| Crystal | System | Functional | Remark | Distance from Co to its nearest bonded Si neighbour [Å] | Largest bonded Co–Si distance [Å] | Co–Al bond length to the adsorbate [Å] |
|---|---|---|---|---|---|---|
| (111)-oriented CoSi2 with a bare surface ending in the atomic planes Si, Co, Si | surface Co atom (bonded to 7 Si, and to Al of the adsorbate; 0.6 Å below the adsorbate-free surface's top heavy atom; one of 3 alike) beside reacted AlMe3 (split into CH3Al (on Co and Si) and 2 × CH3 (on Si)), adsorbed at a surface density of 0.91 × 10¹⁴ per cm² | r²SCAN+rVV10 | other products may be lower | 2.26 | 2.36 | 2.73 |